Task: estimate the HLE17 result for AgSbHF5 (I4mm).
Answer: CBM effective mass 0.64 m0

Task: estimate the PET-OMat-S (machine-learned potential) result for Nb4VRu (P4/mmm).
Answer: Hill shear modulus 40.18 GPa, Hill-averaged Young's modulus 112.7 GPa, C11 275.2 GPa, C12 158.6 GPa, C13 144.9 GPa and C33 273.1 GPa

Q: What does HSE06+D3 give for a free-standing 2D crystal of TaS2H (R3m, No. 160) (4 monolayers) (remark: doubtful)?
A: The ionisation energy is 6.76 eV.

Task: estimate the LDA result for neutral V_Rh in ScRhNi4 (F-43m, No. 216) (24-atom host supercell).
Answer: mean density of states in a window of roughly ±0.4 eV centred on EF 1.496 states/eV per atom, total spin magnetic moment of the cell 0.002 Bohr magnetons and maximum spin magnetic moment on a single atom 0.001 Bohr magnetons

Q: What does r²SCAN+SOC give for a neutral Sb-on-Hf antisite in La3HfSb5 (P63/mcm) (36-atom cell)?
A: The mean density of states in a window of roughly ±0.4 eV centred on EF is 0.311 states/eV per atom.

Task: estimate the r²SCAN result for Ti2Ta2CoRu3Al8 (Fmm2, No. 42).
Answer: formation energy from the elements -0.35 eV per atom

Q: What does r²SCAN give for Bi_Ge in Ge2SnTe4 (P-1, No. 2) (1-in-10 replacement)?
A: The mean density of states in a window of roughly ±0.4 eV centred on EF is 0.374 states/eV per atom.

Q: What does HISS give for the (110) face of Sc4NbCo5 (P4/mmm, No. 123) (8.7 Å thick)?
A: The total magnetic moment per atom is 0.30 μB per atom.